First-principles data

| Formula | Symmetry | Functional | Real relative permittivity (n² − k²) at 633 nm | Absorptive part ε2 of the complex permittivity for 633 nm light |
|---|---|---|---|---|
| ScCuAg | P4/nmm | r2SCAN meta-GGA | 5.6 | 18 |
| Ca2Pt5Ag5 | Pmmm | r2SCAN meta-GGA | -5.7 | 21 |